Computed values

At the PBEsol on r2SCAN geometries level, V substituting for Ta in amorphous TaC (averaged over sites) (remark: not checked against measurements; a learned potential made the glass) shows a substitution energy with bulk V and bulk Ta as reference states of 0.49 eV. At the rev-vdW-DF2 level, Mg_Ru in Ru(10-11) (site depth 4.4 Å) (remark: this method missed its lab check on pure metals) shows a Mg_Ru defect formation energy with chemical potentials from solid Mg and solid Ru of 0.62 eV. According to rev-vdW-DF2, palladium incorporated at one Si lattice site 6.1 Å beneath the CoSi₂(111) surface (Si-terminated) (remark: this method missed its lab check on pure metals; the thin clean slab is slightly more stable with its upper planes slid) has a Pd_Si defect formation energy with chemical potentials from solid Pd and solid Si of 0.77 eV. According to r2SCAN+rVV10 on rescaled rev-vdW-DF2 geometries, the As_Zr defect 1.1 Å beneath the Si-terminated (021) surface of ZrSi₂ (axis convention c < a < b, As does not stay on the substitutional site) (remark: the same calculation in rev-vdW-DF2 missed its lab check on pure metals; metastable, as a structure with a displaced host atom lies lower) has a substitutional incorporation energy (As source: gaseous AsH₃ minus 3/2 H₂, Zr sink: crystalline Zr) of 3.10 eV. At the RPBE on r2SCAN geometries level, Bi_W in a-Ni₅₅W₄₅ (averaged over sites) (remark: not checked against measurements; a learned potential made the glass; only 1 site gave a value) shows a substitution energy with bulk Bi and bulk W as reference states of 2.03 eV. At the BEEF-vdW on rescaled rev-vdW-DF2 geometries level, the Ir_Nb defect 1.2 Å beneath the Si-terminated (10-12) surface of NbSi₂ (remark: the same calculation in rev-vdW-DF2 missed its lab check on pure metals) shows an Ir_Nb defect formation energy with chemical potentials from solid Ir and solid Nb of 0.00 eV and an energy of the impurity at this site relative to the same kind of site 4.1 Å deep (negative means more stable here) of -0.99 eV. At the RPBE on r2SCAN geometries level, V on Ti's site in amorphous Ti38B25N37 (mean over sites) (remark: not checked against measurements; a learned potential made the glass) shows a substitution energy with bulk V and bulk Ti as reference states of 0.94 eV. According to rev-vdW-DF2, Pt substituted for one Si atom 5.1 Å below the Si-terminated C49-TiSi₂(021) surface (setting with a < c < b) (remark: this method missed its lab check on pure metals; the real surface would probably be partly covered by its own adatoms) has a Pt_Si defect formation energy with chemical potentials from solid Pt and solid Si of -0.24 eV.